First-principles data

Crystal & Symmetry & Case & Theory & Result \\
\hline
LaYCo$_{2}$ & Amm2, No. 38 & - & GGA-PBEsol & bulk modulus 60 GPa \\
(110)-oriented NbRu$_{2}$Fe surface & P4/mmm, No. 123 & film thickness 11.0 Å & LDA & magnetic moment per atom 0.91 μ_B/atom \\